DFT results

Calculations on the aqueous cleavage of the Si-N bond of Si(SiH3)(NH2)2-NHSiH3 (a cluster model of silicon-rich nitride) by HF2⁻ (3 further explicit waters, etchant at 1 mol/L, an alternative to the lowest path found, associative path) with LC-ωPBE-D3(BJ)/SMD//B3LYP-D4 (remark: this method missed its lab check; ωB97M-V's Si-N barriers are far below those from measured etch rates) yield a Gibbs energy barrier at 25 °C (largest rise from the reactants or any minimum reached first) of 79.0 kJ/mol.

Calculations on a surface Ta atom (bonded to 5 N, and to F and Mo of the adsorbate; 0.2 Å below the adsorbate-free surface's top heavy atom) beside reacted MoF6 (split into F5Mo (on N and Ta) and F (on Ta)) on TaN(100) (cubic, clean, distorted) (adsorbate coverage of 0.65 per nm²) with PBEsol ΔSCF on r2SCAN+rVV10 geometries (remark: its lab check passed, but had no case like this; the thin slab distorts; the surface is metastable, as it has a lower form; the slab is probably too thin, so it may be 0.4 eV off; other products may be lower) yield a core-level Ta 4f7/2 binding-energy shift (relative to the substrate's own line) of 0.23 eV.

With r2SCAN on HSE06 geometries, we obtain for Zn on Si's site in beta-Si3N4 in P63/m (charge -1, spin 1/2, about Cs symmetry) a net spin on all the N atoms of 0.98 electrons, a net spin on all the Si atoms of 0.01 electrons and a net spin on all the Zn atoms of 0.01 electrons.

Calculations on the reaction SiH2* → SiH* + H* on Ni(111) with harmonic transition-state theory on optB88-vdW//rev-vdW-DF2 (remark: the same calculation in rev-vdW-DF2 missed its lab check on barriers) yield a log10 of the backward rate constant in s⁻¹ (300 °C, per site at unit coverages) of 10.4.